DFT results

substitutional Hf on an Ga site near the amorphous HfO₂/amorphous InGa₃Zn₂O₈ interface, within a-InGa₃Zn₂O₈, 1.3 Å beyond interface 1, first shell of 5 O; HISS (remark: one site in one model; shallow levels aren't counted; includes a wider rearrangement of the stack); stable charge across the gap of amorphous InGa3Zn2O8 1 e
ruthenium in P6₃/mmc, vacancy-mediated Ca diffusion, Ru-site substitutional–vacancy pair, vacancy also on the Ru site; r2SCAN; Bader charge of Ca (in the lowest state) 1.17 e; magnetic moment of Ca (in the lowest state) 0 μB; relaxation volume (in the lowest state) 3.7 Å³; shortest Ca-Ru distance (in the lowest state) 2.61 Å